According to r²SCAN+rVV10, cubic ScAl₃(100) on rhombohedral TlSbTe₂(10-14) (remark: this method failed a lab check: work of separation) has a work per unit area to separate the interface into two free surfaces of 1.51 J/m².
At the r²SCAN+rVV10 level, I4/mmm Sr3Ti2O7(001) on P63mc MgTe(11-20) shows a work per unit area to separate the interface into two free surfaces of 0.661 J/m², a shortest interfacial contact distance of 1.99 Å and an interfacial dipole of -3.50 eV.
According to r²SCAN+rVV10, C49 ZrSi₂(021) on rhombohedral BiI₃(01-12) (remark: this method failed a lab check: work of separation) has a work per unit area to separate the interface into two free surfaces of 0.535 J/m².
At the r²SCAN+rVV10 level, tetragonal BaTiO₃(110) on orthorhombic Bi₂GeO₅(110) shows a work per unit area to separate the interface into two free surfaces of 1.17 J/m², a shortest interfacial contact distance of 2.11 Å and an interfacial dipole of 0.0421 eV.
At the r²SCAN+rVV10 level, orthorhombic Mo₂C(010) on fcc Cu(110), lattice match 2 shows a work per unit area to separate the interface into two free surfaces of 3.47 J/m², a shortest interfacial contact distance of 1.92 Å and a contact potential difference of -0.163 eV.
At the r²SCAN+rVV10 level, rhombohedral KYS₂(0001) on rhombohedral Al₂O₃(0001) shows a work per unit area to separate the interface into two free surfaces of 0.715 J/m², a shortest interfacial contact distance of 2.49 Å and an interfacial dipole of -2.38 eV.
At the r²SCAN+rVV10 level, I4/mmm Ba2ZrO4(001) on F-43m CdSe(110) shows a work per unit area to separate the interface into two free surfaces of 0.598 J/m², a shortest interfacial contact distance of 2.18 Å and an interfacial dipole of -2.15 eV.
At the r²SCAN+rVV10 level, Fm-3m TaN(100) on P4/mbm RbAlF4(100), fit 2 (remark: this method failed a lab check: work of separation) shows a work per unit area to separate the interface into two free surfaces of 0.613 J/m².
At the r²SCAN+rVV10 level, orthorhombic ZrTe₅(010) on fcc Cu(100) shows a work per unit area to separate the interface into two free surfaces of 0.996 J/m², a shortest interfacial contact distance of 2.43 Å and a contact potential difference of -0.117 eV.
According to r²SCAN+rVV10, rhombohedral LiPb(11-20) on fcc Cu(110) has a work per unit area to separate the interface into two free surfaces of 1.96 J/m², a shortest interfacial contact distance of 2.58 Å and a contact potential difference of -0.689 eV.
According to r²SCAN+rVV10, cubic LaPd₃(111) on fcc Au(111) has a work per unit area to separate the interface into two free surfaces of 2.69 J/m², a shortest interfacial contact distance of 2.87 Å and a contact potential difference of -1.55 eV.
According to r²SCAN+rVV10, hexagonal Ti(0001) on cubic BaF₂(111) (remark: this method failed a lab check: work of separation) has a work per unit area to separate the interface into two free surfaces of 1.02 J/m².